Computed values

crystal  system  theory  remark  Pt 4f7/2 binding energy (referenced to the Fermi level, calibrated to one measured line) [eV]  binding energy offset of the platinum 4f7/2 photoemission peak from the substrate's own peak [eV]
clean Pt(111) surface  surface Pt atom (bonded to 9 Pt, and to C of the adsorbate; 0.2 Å above the adsorbate-free surface's top heavy atom; one of 2 alike) beside reacted AlEt3 (split into C2H5Al (on Pt) and 2 × C2H5 (on Pt)), 0.94 nm⁻² coverage  PBEsol ΔSCF on r2SCAN+rVV10 geometries  its lab check passed, but had no case like this; other products may be lower  71.41  0.35